Computed values

* Mg3Zn2Se5 (space group I-4m2): PET-MAD-S 1.6 (machine-learned potential) lowest optical phonon at the zone centre (negative if imaginary) 50.44 cm⁻¹
* K2TaNbO6 (space group Imm2), +2% biaxial strain in the (010) plane, other dimensions held: DFT-PBEsol lowest optical phonon at the zone centre (negative if imaginary) 113.4 cm⁻¹, mean electronic relative permittivity 5.156, long-wavelength refractive index (mean over directions) 2.271 [measured: KTa0.5Nb0.5O3 (alloy): refractive index = 2.275 (film, at 488 nm)]
* ZrMoRu (space group I4mm): PET-OMat-S (machine-learned potential) lowest optical phonon at the zone centre (negative if imaginary) 119.5 cm⁻¹
* SrCu2Te2 (space group I4/mmm, #139), -2.4% uniaxial strain along [100]: HSE12s+SOC lowest optical phonon at the zone centre (negative if imaginary) 55.82 cm⁻¹
* CoGeSTe (space group Cm, #8), on the lattice of SnGeSTe: DFT-PBEsol lowest optical phonon at the zone centre (negative if imaginary) 19.43 cm⁻¹
* Ti4RhIn (space group P4/mmm, #123): DFT-HSE06 (remark: doubtful: it relaxed to a cell whose proportions differ from the given one's by over 8%) lowest optical phonon at the zone centre (negative if imaginary) 89.68 cm⁻¹
* HgSnSe2 (space group P4/mmm, #123): DFT-HSE06 lowest optical phonon at the zone centre (negative if imaginary) -35.24 cm⁻¹
* InGaS2Se (space group Cmc21, #36): HSE06+D3(BJ) lowest optical phonon at the zone centre (negative if imaginary) 41.48 cm⁻¹